Computed values

r²SCAN run on A-type Y2O3 [P-3m1] finished: E_form = -3.8 eV per atom; vs experiment: Y2O3 (Ia-3): formation enthalpy -3.9494 eV/atom (298 K)
QSGW run on CsY2AsTe2 [P-3m1] finished: minimum direct band gap (QSGW) = 2.59 eV
r²SCAN run on Mg3Ga8As10 [P3m1] finished: total magnetic moment per atom = 0.0 μB per atom
r²SCAN run on Ag3SnGe4P6 [I-42m], (100) face (remark: may be polar) finished: surface energy σ = 0.9 J/m²
r²SCAN run on EuB2O4 [Pbcn], (102) face finished: surface energy σ = 0.5 J/m²
r²SCAN run on Rh2TiAl [I4/mmm] finished: E_form = -1.1 eV per atom
HSE run on Rb2Ta2WTeO12 [C2/m] finished: total magnetic moment per atom = 0.0 μB per atom
r²SCAN run on CoPd2Pt2 [P2/m], (001) surface finished: work function Φ = 4.9 eV
r²SCAN run on Pt4Cu2ZnAl [P4/mmm], (112) surface (remark: on (112), O next to Al, H to Pt) finished: Ea(H2O* dissociation, r2SCAN) = 0.45 eV, r²SCAN transition state energy for dissociative chemisorption of H2O = -0.25 eV
r2SCAN+rVV10 run on Ga3AlSbAs3 [P3m1], (11-21) face finished: surface energy σ = 0.8 J/m²
r²SCAN run on Zr2ZnGa5 [I4/mmm] finished: volume per atom = 17 Å3/atom
r²SCAN run on MgZnO2 [Cmmm] finished: ε∞ (r2SCAN) = 3.29
r2SCAN+rVV10 run on NaGa5S8 [Cmc2_1] finished: total magnetic moment per atom = 0.0 μB per atom
r2SCAN+rVV10 run on CuInUS3 [Cmcm] finished: calculated electronic band gap = 0.3 eV
r2SCAN+rVV10 run on Cu2ZnGeTe4 [I-42m] finished: ρ_calc = 6.01 g/cm³, E_hull (compound itself excluded from the hull) = 14 meV per atom, cohesive energy Ec = 3.21 eV per atom, Fermi-level density of states = 0.04 per eV per atom; vs experiment: density 6.067 g/cm³ (stannite, 300 K, X-ray)
r2SCAN+rVV10 run on HgZn3S4 [I-42m] finished: ρ_calc = 5.26 g/cm³, E_hull (compound itself excluded from the hull) = 19 meV per atom, cohesive energy Ec = 3.02 eV per atom
r2SCAN+rVV10 run on Sr3Cd2As2Se2 [Pnnm], (110) face finished: surface energy σ = 0.6 J/m²
r²SCAN run on Si3B2N6 [I-43m] finished: ε∞ (r2SCAN) = 3.67
r²SCAN run on zinc-blende AlN finished: ρ_calc = 3.26 g/cm³, cohesive energy Ec = 5.80 eV per atom; vs experiment: AlN (P63mc): cohesive energy 263.6 kcal/mol; AlN (wurtzite, P63mc): density 3.3 g/cm³ (298 K)
r²SCAN run on FeNi4Al [P4/mmm], interstitial H finished: ΔM_tot of the cell on adding one H atom = -0.76 Bohr magnetons, loss of net moment upon insertion of a single hydrogen atom = 0.76 Bohr magnetons
r²SCAN run on CaLa2Al2TiO9 [P3c1] finished: E_form = -3.6 eV per atom
r²SCAN run on Ca2Th3Ge3C [P6_3/mcm], (10-10) face finished: work function Φ = 4.2 eV
r²SCAN run on NiGe64 [R-3m] finished: ρ_calc = 5.32 g/cm³, E_hull (compound itself excluded from the hull) = 29 meV per atom, cohesive energy Ec = 3.87 eV per atom
r²SCAN run on TlLaW2O8 [I-4], (101) face finished: surface energy σ = 0.5 J/m²